Simulation summary

Sr$_4$ZrCr$_3$O$_{12}$ (space group No. 65) was studied in PBE+U, where its formation energy equals -2.8 eV/atom.